First-principles data

Task: estimate the r2SCAN result for Chevrel-phase Mo6SnSe8(11-20) (terminated by half a plane of Se over half a plane of Se and Mo).
Answer: γ_surf 0.40 J m-2

Q: What does r²SCAN with HSE06 band edges give for magnesium-site copper (Cu(Mg)) in MgSr2H6 [P-3m1, #164] (remark: further charges may be stable)?
A: The ε(3+/2+) − Ev is 0.74 eV, the Ec − ε(3+/2+) is 2.98 eV, the ε(2+/+) − Ev is 0.81 eV, the Ec − ε(2+/+) is 2.91 eV, the ε(+/−) − Ev is 2.00 eV and the Ec − ε(+/−) is 1.72 eV.

Task: estimate the r²SCAN+rVV10 result for AgTl2Br2Cl [Cmc21, #36].
Answer: single-layer ionization energy (IE) 5.16 eV, electron affinity of the monolayer 2.03 eV, out-of-plane distance between a layer's outermost nuclei 5.85 angstrom, d_interlayer (bulk) 8.98 angstrom and minimum interatomic separation between neighbouring layers 3.53 angstrom

Q: What does r²SCAN+rVV10 give for Ba3Ge2N2(001) [P21/m, #11] (terminated by BaGe over N)?
A: The work function φ is 2.37 eV.

Q: What does r²SCAN with HSE06 band edges give for oxygen-site fluorine (F(O)) in Aurivillius-phase W2Bi2O9 [Pbcn, #60] (Wyckoff 8d, x = 0.25, y = 0.01, z = 0.41, optimal growth conditions for forming this defect) (remark: further charges may be stable)?
A: The E_f(q = +1, EF = E_VBM) is -2.48 eV.

Q: What does r²SCAN+rVV10 give for SnSb2Te4(10-14) [R-3m, #166] (terminated by half a plane of Sn over Te)?
A: The average surface stress (fxx + fyy)/2 (positive in tension) is -0.1 N/m.

Task: estimate the r²SCAN with HSE06 band edges result for germanium-site boron (B(Ge)) in RhNbGe [F-43m, #216] (under the most favorable growth conditions for the defect) (remark: further charges may be stable).
Answer: E_f(q = 0, EF = E_VBM) 3.65 eV and E_f(q = -1, EF = E_VBM) 3.67 eV

Task: estimate the HSE06 result for V2ZnSrO7(10-2) [P21/c, #14] (terminated by O over O and O, from the bulk band edges).
Answer: IP 8.49 eV

Q: What does HSE06 give for Mn2TeS6 [C2/m, #12]?
A: The calculated monolayer bandgap Eg is 0.76 eV.

Task: estimate the r2SCAN result for Gd and Si on each other's sites in Gd2SiO5 [C2/c] (charge: 0).
Answer: site-exchange energy for two neighboring atoms 4.44 eV

Task: estimate the HSE06 result for the fluorine vacancy (V(F)) in beta-AlBaF5 (reduced coordinates (0.43, 0.62, 0.45), position 4e).
Answer: ε(+/0) − Ev 7.50 eV, Ec − ε(+/0) 2.18 eV, ε(0/−) − Ev 8.15 eV and Ec − ε(0/−) 1.53 eV

Task: estimate the r²SCAN+rVV10 with HSE06 band edges result for antimony-site carbon (C(Sb)) in ordered AlSb0.5As0.5 [I-42d, #122].
Answer: ε(0/−) − Ev 0.04 eV and Ec − ε(0/−) 1.79 eV

Q: What does HSE06 give for Mn2La2O3Se2(103) [I4/mmm, #139] (terminated by half a plane of MnO over Se, from the bulk band edges)?
A: The IP is 4.72 eV.

Task: estimate the r²SCAN+rVV10 with HSE06 band edges result for scandium-site vanadium in ScI3 [R-3, #148] (under the most favorable growth conditions for the defect).
Answer: defect formation energy at mid-gap 0.88 eV

Q: What does r²SCAN+rVV10 give for a randomly mixed alloy of W0.641Te0.359S2 [R3m, #160] (remark: The cell didn't keep the structure that is given, since its atoms moved up to 0.9 Å from their sites, so its values are those of a distorted form)?
A: The atomic volume is 21.0 Å³/atom.

Task: estimate the HSE06 result for CuY3SiS7(11-20) [P63, #173] (terminated by Y (out of YS) over Y, S (out of YS) and S, from the bulk band edges).
Answer: electron affinity 1.95 eV